Simulation summary

When SrMg6Ag2 (space group P4/mmm) is calculated with r2SCAN, the 400–700 nm absorption cross section per volume of a sphere in water in the small-particle limit is 11 μm²/μm³ and the 700–1350 nm absorption cross section per volume of a sphere in water in the small-particle limit is 2.3 μm²/μm³.